{"formula": "Cu2TeBr", "sg": "I-42d, No. 122", "xc": "DFT (r2SCAN)", "net magnetic moment μ [Bohr magnetons per atom]": 0.00}
{"formula": "BiSb3Te6", "sg": "R3m, No. 160", "xc": "strained cells' levels (r²SCAN, without spin-orbit coupling)", "valence-band deformation potential [eV]": 5.6}
{"formula": "LaPO4 (lanthanum orthophosphate)", "sg": "P2_1/c, No. 14", "case": "(011) slab", "xc": "DFT (r2SCAN)", "specific surface energy [J m-2]": 0.62}
{"formula": "TcMoHf", "sg": "Cmcm, No. 63", "xc": "r²SCAN+rVV10, for the best-conducting or the mean polarisation", "remark": "above a zero of ε1 at 1.17 eV that is too damped to count", "lowest plasmon energy for the most conductive or the average polarisation [eV]": 11.02}
{"formula": "Al8BC5", "sg": "Cm, No. 8", "xc": "r²SCAN+rVV10", "net magnetic moment μ [Bohr magnetons per atom]": 0.00}
{"formula": "Nb3ScO9", "sg": "P2_1/m, No. 11", "xc": "hybrid DFT (HSE06)", "calculated energy gap [eV]": 4.93}
{"formula": "kesterite Cu2ZnSnSe4", "sg": "I-4", "experimental value": "density 5.67 g/cm³", "xc": "r²SCAN+rVV10", "density [g cm⁻³]": 5.72, "E_compound − E_competing phases [meV/atom]": 8, "cohesive energy Ec [eV/atom]": 3.49}
{"formula": "CaMg2Cu9", "sg": "P63/mmc", "xc": "r²SCAN, from the optical spectrum", "ωp,intra [eV]": 5.24}
{"formula": "defect chalcopyrite manganese gallium sulfide", "xc": "r²SCAN+rVV10", "formation energy from the elements [eV/atom]": -0.92}
{"formula": "Zr3TaC4", "sg": "Pm-3m", "xc": "G₀W₀@r²SCAN", "G0W0 electron lifetime at 2 eV [fs]": 10.4, "inelastic mean free path of electrons at 2 eV from one-shot GW [nm]": 7.8, "inelastic mean free path of electrons at 5 eV from one-shot GW [nm]": 1.2, "hot-hole lifetime at 2 eV (G0W0) [fs]": 16.5, "G0W0 hole inelastic mean free path at 2 eV [nm]": 12.0}
{"formula": "Hf3CBi", "sg": "Cmcm, No. 63", "xc": "r²SCAN+rVV10", "formation energy from the elements [eV/atom]": -0.61}
{"formula": "27R-carborundum", "experimental value": "SiC (phase not stated): thermal conductivity 4.9 W/(cm K) (substrate)", "xc": "Boltzmann equation in r²SCAN", "wave-like tunneling fraction of the lattice thermal conductivity at 300 K from the Boltzmann transport equation with r2SCAN [%]": 0.00, "ratio of maximum to minimum directional lattice thermal conductivity at 300 K from the Boltzmann transport equation with the r2SCAN functional": 1.32, "smallest eigenvalue of the κL tensor at 300 K (r2SCAN-BTE) [W/m·K]": 302.85, "mean fractional phonon linewidth at T = 300 K from r²SCAN Boltzmann transport calculations [%]": 0.10, "Tr(κL)/3 (r2SCAN, T = 300 K) [W/m·K]": 366.86}
{"formula": "FeCsO2", "sg": "Fd-3m, No. 227", "xc": "r²SCAN+U", "shear modulus G [GPa]": 22, "modulus of elasticity in tension [GPa]": 61}
{"formula": "CuMg2InS4", "sg": "I-42m", "xc": "hybrid DFT (HSE06)", "calculated smallest direct band-gap energy Eg,dir [eV]": 2.44}
{"formula": "RuCuO4", "sg": "Pnc2, No. 30", "xc": "hybrid DFT (HSE06)", "atomic volume [Å³ per atom]": 9.9}
{"formula": "HgCd4S5", "sg": "R3m", "xc": "phonons at Γ and the response to a field (r²SCAN+rVV10)", "AMSET input static dielectric constant ε0": 10.9, "ħω_po [meV]": 28}
{"formula": "zircon-type gadolinium orthovanadate", "xc": "r²SCAN+U", "shear modulus G [GPa]": 49, "modulus of elasticity in tension [GPa]": 130}
{"formula": "Ag2GeSeS2", "sg": "Cmc2_1, No. 36", "xc": "DFT (r2SCAN)", "density [g cm⁻³]": 5.07, "E_compound − E_competing phases [meV/atom]": 9, "cohesive energy Ec [eV/atom]": 3.29}
{"formula": "Ti3N", "sg": "R-3c, No. 167", "case": "(01-12) slab", "xc": "DFT (r2SCAN)", "work function Φ [eV]": 3.88}
{"formula": "RuZrBiO6", "sg": "P312, No. 149", "xc": "DFT (r2SCAN)", "maximum on-site magnetic moment [μ_B]": 1.55, "μ_0M_s [T]": 0.00, "energy by which FM order is favored over the best competing order [meV per magnetic atom]": -37}
{"formula": "TiBa2Si2O8", "sg": "P4bm, No. 100", "xc": "hybrid DFT (HSE06)", "calculated energy gap [eV]": 5.85}
{"formula": "Heusler InAu2Y", "xc": "DFT (r2SCAN)", "density [g cm⁻³]": 11.82, "E_compound − E_competing phases [meV/atom]": -10, "cohesive energy Ec [eV/atom]": 4.12, "electronic density of states at the Fermi level N(EF) [per eV per atom]": 0.39}
{"formula": "AgCuZnSiTe4", "sg": "I-4", "xc": "hybrid DFT (HSE06)", "calculated energy gap [eV]": 1.64}
{"formula": "thiospinel CuIr2S4", "sg": "Fd-3m", "xc": "DFT (r2SCAN)", "formation energy from the elements [eV/atom]": -0.49}